V2Al in I4/mmm
functional: r2SCAN
mean density of states in a window of roughly ±0.4 eV centred on E$_F$: 0.908 states/eV per atom

BaPtAuBi$_2$, film with its surfaces parallel to the (100) planes, thickness: approx. 10 Å, indexing: ordered cell
functional: HSE12
work function φ: 3.7 eV

monoclinic Mg$_8$Rh$_3$Au in #12
functional: PET-MAD-S 1.6 (machine-learned potential)
average volume per atom: 17 Å³/atom

rhombohedral ordered In$_{0.6}$Ga$_{0.4}$As$_{0.8}$Sb$_{0.2}$(11$\bar{2}$0) slab in #160, 8.5 Å thick film
functional: r2SCAN+rVV10
surface formation energy: 0.6 J/m²

trigonal ordered MoVS$_{2.5}$Te$_{1.5}$ in #156, Va$_{Mo}^{0}$ defect (next to 6 S), cell size N$_{atoms}$ = 36
functional: rVV10
mean density of states in a window of roughly ±0.4 eV centred on E$_F$: 0.527 states/eV per atom
spin polarization P close to the Fermi level: -15.49 %
total spin moment m$_s$ of the cell: 4.681 Bohr magnetons
maximum spin magnetic moment on a single atom: 0.742 Bohr magnetons

cubic MgZrCo$_2$(110) slab in #225, 6.5 Å thick film
functional: r2SCAN+rVV10
surface formation energy: 2.3 J/m²

(100) RbK₂PtO₄ surface in I4̄m2, 6.3 Å slab
functional: HSE06
calculated band-gap energy: 0.0 eV

WFeCo2 in P4/mmm, Ru substituting for Fe, 1 in 8
functional: r2SCAN+rVV10
mean density of states in a window of roughly ±0.4 eV centred on E$_F$: 0.751 states/eV per atom